Simulation summary

Formula & Symmetry & Functional & Remark & Result \\
\hline
2H-VSe2 & No. 194 & optB88-vdW & doubtful & density of states within about 0.2 eV of the Fermi level 0.334 states/eV per atom \\
ordered Sn0.25Si0.75 & No. 42 & r²SCAN & - & bulk modulus 72 GPa \\